* RhTeI in P3m1, trigonal: HSE06 theoretical min. direct gap 1.58 eV, theoretical SOC-corrected band gap 0.71 eV